Relaxed structures from a DFT study of the gas-phase protolysis PtClF(CO)2 + HF → PtF2(CO)2 + HCl

They can include metastable forms and fragments. Learned potentials proposed many of the starting structures.

A free molecule (2 C, 2 F, 2 O and 1 Pt atoms, singlet), relaxed in ωB97X-D3(BJ):
7
pbc="F F F"
Pt 0.247 0.264 -0.393
C -1.448 -0.555 -0.295
O -2.47 -1.035 -0.273
C 0.775 -0.166 1.365
O 1.125 -0.406 2.412
F -0.174 0.764 -2.199
F 1.945 1.134 -0.617

The reactants' complex (2 C, 1 Cl, 2 F, 1 H, 2 O and 1 Pt atoms, singlet), relaxed in ωB97X-D3(BJ):
9
pbc="F F F"
Pt -0.249 -0.608 -0.223
C -1.854 -1.092 0.605
O -2.829 -1.406 1.08
C 0.274 0.65 1.154
O 0.532 1.332 2.012
Cl -0.822 -2.087 -1.843
F 1.396 -0.215 -1.214
F 1.779 2.148 -0.585
H 1.775 1.277 -0.987
